1. CoCu3 (C2/c), (001) surface, 7.0 Å film: r2SCAN work function φ 4.5 eV